PBEsol gives a neutral Nb monovacancy in TaNbN₂ [P-6m2] (36-atom cell, μ_i = μ_i(pure element)) a defect formation energy of 3.87 eV.

PBE predicts that Al substituting for Ge (site 1 of 2) in SnGeSiN4 [Pm] (1 in 4) (remark: doubtful: the moment doesn't fit the electron count, so bands are partly filled on this k-mesh) has a net spin moment of the cell of 0.672 μB and a largest spin moment on one atom of 0.204 μB.

PBEsol predicts that a neutral La monovacancy in LaYCuO₄ [I4mm] (35-atom cell, μ_i = μ_i(pure element)) has a defect formation energy of 12.74 eV.

PBEsol gives CrWMo2O12 [P4] a density of 4.888 g/cm³, a mean distance to the nearest neighbour of 1.762 Å, a lattice constant a of 5.089 Å, a lattice constant c of 8.130 Å, a mean distance from W to its 5 nearest neighbours of 1.860 Å and a mean distance from Cr to its 5 nearest neighbours of 1.755 Å.

HSE06@PBE gives a two-dimensional structure of PbFCl-type PbFI (1 layer thick) an electron affinity of 3.99 eV.

PBE predicts that ZrTi2Ta2N5 [Immm] has a density of states within about 0.4 eV of the Fermi level of 0.453 states/eV per atom.

PBE gives a Ga atom occupying a Si lattice site (next to 3 Cr, 5 Ge and 2 W) in WCrGe₂Si₂ [Amm2] (substituted fraction x = 1/12) a lattice constant a of 4.574 Å, a lattice constant b of 4.576 Å, a lattice constant c of 7.990 Å, a mean distance from the doped site to its 10 nearest neighbours of 2.682 Å and a change in volume per atom of 0.549 %.

PBE predicts that a (110)-oriented film of Co₂Pd (approximately 7 Å thick, {100} in cubic notation, with iridium replacing the outermost palladium) has a calculated band gap of 0.00 eV.